Simulation summary

Mg solute at the Σ9 (221)[1$\bar{1}$0] STGB in fcc Cu, substituting for Cu, 1.3 solute atoms per nm²
functional: r²SCAN
closest Mg-Cu approach: 2.42 Å
net atomic charge of the Mg solute from Bader analysis: 1.59 e
additional expansion perpendicular to the boundary plane vs. the clean boundary: 0.03 Å